First-principles data

- γ-Ni31Si12, Ni_i defect: DFT-r2SCAN volume that one added Ni atom takes up 11.2 Å³, change of the cell's net moment with one Ni atom added 0.00 μB
- Ni7Pt3 (space group Pmm2, No. 25), Ni_i defect: DFT-r2SCAN volume that one added Ni atom takes up 18.0 Å³, change of the cell's net moment with one Ni atom added 0.91 μB
- BaLa8CoSi6O26 (space group P3), interstitial Ni: r²SCAN+U volume that one added Ni atom takes up 20.3 Å³, change of the cell's net moment with one Ni atom added 0.00 μB
- Co7Ni3 (space group Amm2), interstitial Ni: DFT-r2SCAN volume that one added Ni atom takes up 17.7 Å³, change of the cell's net moment with one Ni atom added 1.05 μB
- InGaO2 (space group R-3m, No. 166), Ni_i defect: DFT-r2SCAN volume that one added Ni atom takes up 16.3 Å³, change of the cell's net moment with one Ni atom added 0.00 μB
- PdAs2O6 (space group P-31m, No. 162), Ni_i defect: DFT-r2SCAN volume that one added Ni atom takes up 30.4 Å³, change of the cell's net moment with one Ni atom added 3.14 μB
- ZnIn2GeN4 (space group I-42m), interstitial Ni: DFT-r2SCAN volume that one added Ni atom takes up 15.7 Å³, change of the cell's net moment with one Ni atom added 0.00 μB
- Al3O3N (space group R-3m, No. 166), Ni_i defect: DFT-r2SCAN volume that one added Ni atom takes up 14.9 Å³, change of the cell's net moment with one Ni atom added 0.00 μB